Within r2SCAN+rVV10, bare TiO2-terminated tetragonal SrTiO3(001) after adsorption of 5.0 HF per nm² (1.21 nm² cell) (remark: a rebuilt layer, which a real surface needn't reach; from a provisional projection) is found to have an ICOHP_avg,before of retained Sr–O back bonds for surface Sr that ends up bonded to 1 added F of -0.58 eV and a mean ICOHP of the intact Sr–O back bonds after modification, for surface Sr bonded to 1 added F of -0.55 eV.